DFT results

1. Ca<sub>5</sub>Au<sub>4</sub>In (space group No. 123): r²SCAN E<sub>form</sub> -0.8 eV atom⁻¹
2. PdPtCuGe (space group No. 216): r²SCAN E<sub>form</sub> -0.3 eV atom⁻¹